Within HSE, RhSnTa (F-43m) is found to have a theoretical direct band gap of 2.09 eV.

Within r2SCAN+rVV10, LiNaTe2Zn (I-4m2) is found to have a theoretical direct band gap of 1.91 eV.